DFT results

## OSG (SiCOH) with two methyl groups per three Si atoms (modeled as Si27C18O45H54), reaction Si-CH3 + H2O → Si-OH + CH4 of one molecule with one Si-CH3 bond, a single typical 1.83 Å bond between the attacked Si (bound to 3 O, 1 C) and the leaving C (bound to 3 H, 1 Si, angles to the bond 108°, 111°, 113°)
rev-vdW-DF2 on r2SCAN+rVV10 geometries results
remark: the same calculation in r2SCAN+rVV10 missed its lab check on reaction energies; the glass is a bond-switching model
E(reacted glass) + E(gas-phase by-product) − E(pristine glass) − E(gas-phase reactant): -1.20 eV

## H interstitial in amorphous In-Ga-Zn-O (In:Ga:Zn = 3:1:1), charge -1, H coordinated by 2 In (1.74 Å, 2.14 Å), nearest-neighbour O of H at 2.62 Å
DFT (r2SCAN) results
remark: a learned potential made the glass; this method's wavenumbers just missed their lab check
highest harmonic vibrational frequency of H: 1718 cm⁻¹
net Bader charge of H: -0.39 e

## ZnInGaO4 (R3m), Ge on In's site, ordered model, charge +1, no free-carrier scattering, 1e20 defects/cm³
r2SCAN + T-matrix and Boltzmann transport results
remark: this method missed its lab check on dopants that give free carriers; the defect's scattering is probably a little low; the real, disordered material conducts heat much less well
in-plane (⊥ c) lattice thermal conductivity at 300 K: 25.0 W/(m·K)
κL ∥ c at 300 K: 18.7 W/(m·K)

## aqueous conversion of [CeF2(H2O)6]⁺ (dodecahedral, doublet) to [CeF2(H2O)4]⁺ (octahedral, doublet), balanced with H2O(l)
r2SCAN-D4/SMD//B3LYP-D4 with no outer waters results
remark: not checked against measurements; Ce's f orbital was held fixed, which can move it by several kJ/mol
change in standard Gibbs free energy at 25 °C: 2.3 kJ mol⁻¹

## aqueous cleavage of the Si-N bond of Si(NH2)3-NH2 (a cluster model of silicon nitride) by acetic acid, with 3 extra explicit water molecules and 1 M etchant, via an associative route
ωB97M-V/C-PCM//B3LYP-D4 results
remark: this method missed its lab check
ΔG of the reactant complex vs. separated reactants (25 °C): 19.9 kJ mol⁻¹
Gibbs free energy of the first transition state (Si-O bond formation) relative to the separated reactants at 25 °C: 34.5 kJ mol⁻¹
free energy of the adduct intermediate relative to the isolated reactants at 25 °C: -1.1 kJ mol⁻¹
ΔG(isolated reactants → transition state 2) for cleavage of the Si–N bond at 25 °C: 16.0 kJ mol⁻¹
Gibbs free energy change from the separated reactants to the product complex at 25 °C: -56.6 kJ mol⁻¹

## zirconium silicide (ZrSi2) (#63), exchange of a host Si atom with a neighboring Si vacancy, 2.6 Å hop between symmetry-equivalent Si sites (Wyckoff 4c, shortest bond Si–Si 2.60 Å), jump vector (-0.5, 0, -0.5) in fractional coordinates
LAK + a wind-force scattering model results
remark: the same calculation in r2SCAN missed its lab check; the scattering model may not suit this case; its sign is often wrong in transition metals
K (= Z*w·ρ, j ∥ jump direction, negative along the electron flow): -210 μΩ cm

## elementary step WBr5* + Zn* → WBr4* + ZnBr* on W(110)
harmonic transition-state theory on r2SCAN+rVV10//rev-vdW-DF2 results
remark: the same calculation in rev-vdW-DF2 missed its lab check on barriers; only an estimate, as no saddle converged
log10 of the forward rate coefficient in s⁻¹ per surface site at 200 °C, for unit coverages of the reactants: 9.1
log10 of the forward rate coefficient in s⁻¹ per surface site at 300 °C, for unit coverages of the reactants: 9.7
log10 of the forward rate coefficient in s⁻¹ per surface site at 400 °C, for unit coverages of the reactants: 10.1
log10 of the reverse rate constant in s⁻¹ at 300 °C, per site at unit coverages: 3.6

## gas-phase dissociative ionization e⁻ + Ru(CO)3(NMe3) → Ru(CO)3 + NMe3⁺ + 2 e⁻
ωB97M-V//ωB97X-D3(BJ) results
remark: not checked against measurements
thermochemical threshold Eth(0 K): 9.25 eV

## β-Si3N4(0001) surface with 6.0 NH2 and 6.0 NH groups per nm², adsorbed product of the step N-AlEt2* + NH3 → N-AlEt(NH2)* + C2H6 (earlier: AlEt3 monomer binds at N-H and loses Et as C2H6), surface coverage 0.67 nm⁻²
r2SCAN on r2SCAN+rVV10 geometries results
remark: the product may have lower forms
adsorbate-induced vacuum level shift relative to the adsorbate-free surface: 0.30 eV

## Cu(111) (clean surface), reaction Hf(NEtMe)4 → C12H31HfN4* + H* (by C-H scission; Hf(NEtMe)4 = tetrakis(ethylmethylamido)hafnium) at a full inhibitor layer of acetylacetone (enol) (bound by Hacac → C5H7O2* + ½ H2; 2.7 per nm²), 1.48 nm² surface unit cell, gas-phase pressure of 10 Pa
transition-state theory on rev-vdW-DF2//r2SCAN+rVV10 results
remark: not checked against measurements; a product has no bond to the surface, and might desorb; assumes that the H is carried off; the inhibitors move aside, over an unknown barrier; with estimated vibrations
lg(r_net / s⁻¹) per site, competing pathways excluded, T = 150 °C: -11.1
lg(r_net / s⁻¹) per site, competing pathways excluded, T = 250 °C: -9.8
lg(r_net / s⁻¹) per site, competing pathways excluded, T = 350 °C: -8.9

## rock-salt GaN co-doped with 8.33 at.% Mg and 4.17 at.% Nb (cation basis), stress-free, Ga42Mg4Nb2N48 SQS supercell, one configuration
r2SCAN+rVV10 results
remark: not checked against measurements
lattice parameter a: 4.235 Å

## SiMe3(NEt2) adsorbed on bare θ-TaN(0001), ending in Ta, adsorbed as the whole molecule, 1.12 per square nanometre
rev-vdW-DF2 results
remark: the surface is metastable, as it has a lower form; at best metastable, as a reacted form is lower in r2SCAN+rVV10
shortest interfacial N-Ta bond, adsorbate N to substrate Ta: 2.57 Å

## dissociation step C2(a) → 2 C(a) on Al3Ti(110) with an outermost Al layer
optB88-vdW//rev-vdW-DF2 results
remark: not checked against measurements
reaction energy at infinite separation of the adsorbed species: 0.61 eV

## adsorbed NH3 on Mo(110) with preadsorbed F at 7.1 atoms/nm², lateral cell area: 1.12 nm²
rev-vdW-DF2 results
net atoms-in-molecules (AIM) charge of the adsorbate: 0.16 e
work-function difference between the surface with and without the adsorbate: -0.78 eV
harmonic ν_max of the adsorbate: 3424 cm⁻¹

## exchange reaction B(CH3)3(g) + Zn(C2H5)2(g) → B(CH2CH3)(CH3)2(g) + Zn(C2H5)(CH3)(g)
transition-state theory with Eckart tunneling on ωB97M-V//ωB97X-D3(BJ) results
remark: not checked against measurements
log10(k∞/cm³ molecule⁻¹ s⁻¹) at 100 °C: -19.0
log10(k∞/cm³ molecule⁻¹ s⁻¹) at 200 °C: -18.3
log10(k∞/cm³ molecule⁻¹ s⁻¹) at 300 °C: -17.8
log10(k∞/cm³ molecule⁻¹ s⁻¹) at 400 °C: -17.5

## nickel silicide (NiSi) (#62), isolated [010] wire in vacuum, 1 nm in diameter,, wire stoichiometry Ni11Si11, 22 atoms in the 1D unit cell
DFT (r2SCAN) results
fraction of bulk bonds broken in the ideal cut (bond cutoff 2.72 Å): 24 %
share of atoms with fewer nearest neighbours than in the bulk (ideal cut): 64 %

## O-vacancy defect in a-In-Ga-Zn-O of metal composition In:Ga:Zn = 1:1:2 (atomic), independent structural model 5 with 162 atoms
HISS results
remark: a learned potential made the glass; not checked against measurements
energy separation EC − ET for the +2/0 transition between the lowest-energy sites of the two charge states: 0.49 eV

## aqueous scission of the silicon–oxygen bond in Si(OSiH3)2(OH)-OH (a molecular model for SiO2) by HF in the presence of H3O⁺, 3 more waters included explicitly, 1 mol dm⁻³ etchant with its components already associated, proceeds associatively
r2SCAN-D4/SMD//B3LYP-D4 results
remark: this method missed its lab check
Gibbs energy change from the separated reactants to the fifth transition state (Si–O bond rupture) at 25 °C: 35.3 kJ mol⁻¹
Gibbs free energy change from the separated reactants to the product complex at 25 °C: 0.9 kJ mol⁻¹

## low quartz (SiO2), V_Si-F_O complex, charge -1, C1 symmetry, atom: the defect's F, with 1 Si as neighbours
DFT (r2SCAN) results
Einstein frequency along the stiffest axis (all other atoms fixed): 747 cm⁻¹
middle principal Einstein frequency of the atom with the rest of the lattice held fixed: 220 cm⁻¹
Einstein-oscillator wavenumber ν̃_E for one atom vibrating along its axis of smallest force constant in an otherwise rigid lattice: 215 cm⁻¹

## gas-phase dissociative electron attachment e⁻ + TaCl5(NHMe2) → TaCl4(NHMe2)⁻ + Cl
r2SCAN-D4//ωB97X-D3(BJ) results
remark: not checked against measurements
thermochemical threshold Eth(0 K): 2.46 eV

## amorphous HfO2 surface bearing 6.7 OH groups per nm², reaction [C6H13S]* + HfCl4 → Cl* + [C6H13S]HfCl3 at a full inhibitor layer of hexanethiol (bound by HexSH + OH* → C6H13S* + H2O; 4.2 per nm²), slab cell with a surface area of 1.19 nm²
rev-vdW-DF2//r2SCAN+rVV10 results
remark: not checked against measurements; from a constrained structure, not a true saddle; one patch of a glass that a learned potential made; the top may be a constrained point on the way into the layer
apparent activation energy relative to the separated reactants: 0.31 eV

## HfF4 adsorbed on Cl-terminated Si(100)-(2×1) with one Cl per dimer atom, coverage 0.85 per nm², reacted: HfF4Cl (with Cl from the surface, on Si)
ωB97M-V//r2SCAN+rVV10 results
remark: not checked against measurements; other products may be lower
reactive adsorption energy E_ads vs. gas-phase adsorbate (more negative = stronger binding): -0.79 eV

## nickel palladium telluride (NiPdTe) (#62), r2SCAN-relaxed structure, b < c < a
DFT (r2SCAN) results
Sharvin conductance per unit area through the (111) plane: 0.499 ×10¹⁵ S/m²

## elementary step N2H4* + O* → NH2NH* + OH* on Ru(10-15)
RPBE//rev-vdW-DF2 results
remark: not checked against measurements
reaction energy at infinite separation of the adsorbed species: -0.07 eV